Simulation summary

[r²SCAN] NpO(SO4) (space group C2/c): calculated smallest direct gap = 1.02 eV, calculated energy gap including spin-orbit interaction = 0.86 eV
[r²SCAN+rVV10] NaLiIn2Te4 (space group I-4): in-plane electron effective mass m*ab = 0.26 m_e, me* along c = 0.29 m_e
[r²SCAN] Sr2GeSi (space group Amm2): G-modulus = 32.5 GPa, Young's modulus of elasticity = 78.4 GPa, Poisson ratio = 0.21, density ρ = 4.06 g/cc, bulk modulus of elasticity = 44.3 GPa, A^U = 0.22
[r²SCAN] Sc4NiRh2Pt (space group R-3m): heat of formation = -1.0 eV atom⁻¹
[r²SCAN] La2Pt3CuAs4 (space group P-4m2): average volume per atom = 20 Å³/atom
[HSE06] Tl3Pm2YSe6 (space group C2/m) (remark: 4f levels left out): calculated smallest direct gap = 2.31 eV, calculated energy gap including spin-orbit interaction = 1.66 eV, calculated smallest direct gap including spin–orbit coupling (SOC) = 2.11 eV
[r²SCAN] La3Pt4Sb4 (space group Immm): unscreened intraband plasma energy = 2.42 eV, minimum unscreened ħω_p over polarizations = 1.35 eV, lowest-energy plasmon = 12.59 eV, solar absorptance of an opaque sample = 52 %, visible light transmittance of a 10 nm film = 32 %, spectral width of the indefinite-permittivity range = 0.00 eV
[HSE06] InTi2Br8 (space group C2/m): highest Ti on-site moment magnitude within atom-centered spheres = 0.72 μ_B, highest In on-site moment magnitude within atom-centered spheres = 0.22 μ_B
[r²SCAN] HfZr2C3 (space group C2/m): heat of formation = -1.0 eV atom⁻¹
[r²SCAN] Zr2BBi (space group P63/mmc): number of 6p electrons per bismuth atom in filled states = 3.4, Bi 6p-band center vs. EF (occupied states) = -3.11 eV
[r²SCAN] CaPdF4 (space group P21/c): separation of the two highest valence bands in the VBM spin channel = 0.05 eV
[r²SCAN] Hf3Al3C (space group Fd-3m): plasma energy = 2.36 eV, Fermi-surface rms average of vF = 2.28 ×10⁵ m/s, ρλ = 22.4 ×10⁻¹⁶ Ω m²